Calculated properties

Q: What does ωB97M-V//r2SCAN+rVV10 with a CCSD(T) cluster correction give for the reaction Si2H6(g) + H* → SiH3* + SiH4(g) (exchange with a surface group; the molecule's Si atom gives one of its own H atoms to the leaving group, and takes the surface's) at a surface Ge atom on H-covered Ge(111) (in-plane supercell area 1.25 nm²) (remark: not checked against measurements)?
A: The reactant adsorption energy (negative if bound) is -0.28 eV, the reaction energy from separated reactants to separated products is -0.50 eV, the reaction energy excluding product desorption (separated reactants to adsorbed products) is -0.69 eV and the desorption energy of the gaseous product is 0.19 eV.

Q: What does rev-vdW-DF2//r2SCAN+rVV10 give for the etch step (*Si)SiHCl2 + HCl(g) → *SiH + SiHCl3(g) (HCl breaking the last Si-Si back bond) on Si(111) surface with each topmost Si atom bonded to one H atom (A_cell = 1.15 nm²) (remark: not checked against measurements)?
A: The E_ads of the reactant (negative if bound) is -0.21 eV, the reaction energy from separated reactants to separated products is -0.49 eV, the final-state energy relative to the separated reactants (products still adsorbed) is -0.75 eV and the desorption energy of the gas-phase product is 0.27 eV.

Task: estimate the HSE06-D3(BJ)//r2SCAN+rVV10 with a CCSD(T) cluster correction result for the etch step F2(g) → F (near the surface, with no covalent bond to it) + F (on the site's own Si), with none of the surface's bonds parted, where F isn't free, but shares its unpaired electron with O, 2.1 Å away (the first reaction of F2 near the Si-O back bond of (*O)3SiF) on α-cristobalite SiO₂(101) with 4.9 Q3 silanols per nm² (1.63 nm² slab cell) (remark: not checked against measurements).
Answer: reactant adsorption energy before reaction (negative means binding) -0.09 eV

Q: What does r2SCAN+rVV10 give for the reaction C2H2(g) → C2H2* (addition to dangling bonds; one C atom bonds to the bare site) at a bare C atom on diamond (111) (H-terminated apart from the reacting site) (co-adsorbed H on an adjacent C, slab supercell with 0.88 nm² surface area per side) (remark: not checked against measurements)?
A: The reactant adsorption energy (negative if bound) is -0.22 eV and the reaction energy ΔE, separated reactants → product is -1.03 eV.

Q: What does HSE06-D3(BJ)//r2SCAN+rVV10 give for the reaction SiH2Cl2(g) → SiHCl2* + H* (dissociative adsorption) at neighbouring atoms of two dimers in one row (bare Ge and bare Ge) on clean Si(001)-2×1 (2.36 nm² cell) (remark: not checked against measurements)?
A: The reactant adsorption energy (negative if bound) is -0.60 eV.

Q: What does rev-vdW-DF2//r2SCAN+rVV10 give for the reaction NH3(g) + H* → NH2* + H2(g) (exchange with a surface group; the two bonds swap partners) at a surface Si atom at a step's edge on bilayer-stepped 4H-SiC(0001̄):H surface (in-plane supercell area 2.62 nm²) (remark: not checked against measurements)?
A: The reactant adsorption energy (negative if bound) is -0.21 eV, the reaction energy from separated reactants to separated products is -0.34 eV, the reaction energy excluding product desorption (separated reactants to adsorbed products) is -0.40 eV and the desorption energy of the gaseous product is 0.06 eV.

Q: What does r2SCAN+rVV10 give for the reaction N2H4(g) → N2H3* + H* (dissociative adsorption; N2H3 goes to the Ga adatom and H to the N rest atom) at an adatom and the nearest rest atom (bare Ga and bare N) on clean GaN(0001̄) with a 2×2 Ga-adatom reconstruction (in-plane supercell area 1.05 nm²) (remark: not checked against measurements)?
A: The reactant adsorption energy (negative if bound) is -1.88 eV and the reaction energy ΔE, separated reactants → product is -2.87 eV.

Q: What does ωB97M-V//r2SCAN+rVV10 give for the reaction O-H* + Hf(OMe)4 → O-Hf(OMe)3* + MeOH (first ligand exchange) on hydroxylated HfO₂ (monoclinic) (1̄11), 2.3 terminal + 2.3 bridging OH/nm^2 (in-plane supercell area 1.31 nm²) (remark: not checked against measurements)?
A: The reactant adsorption energy (negative if bound) is -4.28 eV, the reaction energy from separated reactants to separated products is -2.71 eV, the energy of the separated products relative to the separated reactants, at the best site found is -3.11 eV, the reaction energy excluding product desorption (separated reactants to adsorbed products) is -3.70 eV and the desorption energy of the gaseous product is 1.00 eV.

Q: What does RPBE//r2SCAN+rVV10 give for the etch step HBr(g) → Br (on 2 Ni and 1 Si) + H (on 1 Si) (HBr breaking its H-Br bond) on bare NiSi(010), in the setting Pnma, whose b is the shortest axis (1.13 nm² cell) (remark: not checked against measurements; the surface is metastable, as it has a lower form)?
A: The reactant adsorption energy before reaction (negative means binding) is 0.10 eV and the ΔE_rxn (separated reactants → product) is -1.23 eV.

Q: What does r2SCAN+rVV10 give for the reaction N-HfCl3* + N2H4 → N-HfCl2(NHNH2)* + HCl (co-reactant's ligand exchange; following N-H* + HfCl4 → N-HfCl3* + HCl; the grafted Hf is bonded to one N and three NH2 of the surface) on β-Si₃N₄(0001) with 6.0 surface NH₂ and 6.0 surface NH species per square nanometre (in-plane supercell area 1.50 nm²) (remark: not checked against measurements)?
A: The reactant adsorption energy (negative if bound) is -0.72 eV, the reaction energy from separated reactants to separated products is 0.91 eV, the energy of the separated products relative to the separated reactants, at the best site found is 0.84 eV, the reaction energy excluding product desorption (separated reactants to adsorbed products) is 0.19 eV and the desorption energy of the gaseous product is 0.72 eV.

Task: estimate the HSE06-D3(BJ)//r2SCAN+rVV10 result for the ligand transfer F* + SiHCl(CH3)2 → Cl* + SiHF(CH3)2, which hands Cl to a top Ga atom (originally bonded to 3 F and 2 O) on surface-fluorinated β-Ga₂O₃(010), 11.6 F nm⁻² (1.37 nm² slab cell) (remark: not checked against measurements; the surface is metastable, as it has a lower form).
Answer: reactant adsorption energy before reaction (negative means binding) -1.06 eV and E(adsorbed products) − E(separated reactants) -0.51 eV

Q: What does RPBE//r2SCAN+rVV10 give for the ligand transfer O* + SOCl2 → O-SOCl* + Cl*, which hands Cl to a top Zn atom (originally bonded to 3 O) on unmodified (101̄0) surface of B4-type (wurtzite) ZnO (1.34 nm² slab cell) (remark: not checked against measurements)?
A: The reactant adsorption energy before reaction (negative means binding) is 0.02 eV, the ΔE_rxn (separated reactants → product) is -1.69 eV and the ΔE_rxn (separated reactants → product, most favourable site found) is -1.84 eV.

Task: estimate the rev-vdW-DF2//r2SCAN+rVV10 result for the etch step HBr(g) → Br (on 1 Ti) + H (on 1 O) (HBr splitting its H-Br bond, starting over Ti and O) on bare anatase TiO2(101) (1.16 nm² cell) (remark: not checked against measurements).
Answer: reactant adsorption energy before reaction (negative means binding) -0.35 eV and ΔE_rxn (separated reactants → product) -0.94 eV

Task: estimate the RPBE//r2SCAN+rVV10 result for the reaction SiHCl3(g) → SiHCl2* + Cl* (dissociative adsorption) at the two atoms of one dimer (bare Si and bare Si) on otherwise H-covered Si(001)-2×1, with one Ga atom just under the site (2.36 nm² cell) (remark: not checked against measurements).
Answer: reactant adsorption energy (negative if bound) 0.27 eV and reaction energy ΔE, separated reactants → product -1.06 eV